crystal	space group	method	result
Co4BeGaSi2	P4/mmm	r2SCAN	lowest energy among non-FM spin configurations, referenced to FM -4 meV per magnetic atom
vacancy-ordered double perovskite Rb2PtBr6	-	r2SCAN with spin-orbit coupling	conduction-band-edge spin splitting calculated with r²SCAN 0.000 meV; valence-band-edge spin splitting calculated with r²SCAN 0.000 meV; spin-orbit split-off energy ΔSO (r2SCAN) 0.284 eV; linear spin-splitting coefficient at the conduction band minimum (r2SCAN) 0.00 eV Å; r2SCAN k-linear spin-splitting coefficient at the VBM 0.00 eV Å
Hf3SiN	#63	PBEsol, quasi-harmonic to first order	average linear thermal expansion coefficient from 300 to 1000 K calculated with PBEsol 7.3 ×10⁻⁶ K⁻¹; αL (directional mean, 300 K, PBEsol) 6.5 ×10⁻⁶ K⁻¹; Grüneisen γ (PBEsol, 300 K) 1.53; thermal pressure coefficient αK_T at 300 K (PBEsol) 3.58 MPa/K
RbTe	P-62m	r2SCAN	ΔHf -1.0 eV atom⁻¹